A Si atom (bonded to 5 O at 1.65 to 1.83 Å; 1.8 Å from the defect's centre; 4.7 Å into the amorphous SiO2 from the interface) at an O dangling bond (backed by one Si) (charge -1; 5.8 Å into the amorphous SiO2 from the interface) in a stack of SiO2 on Si(110) was studied in HSE06 ΔSCF (remark: atoms' shifts narrowly missed their lab check; one small model of the interface; atoms move off their sites; the frozen core made Si's shifts 12% too large in test molecules; includes this model's interface dipole), where its Si 2p core-level binding-energy shift ΔEB from the average peak position inside the pristine silicon equals 2.85 eV.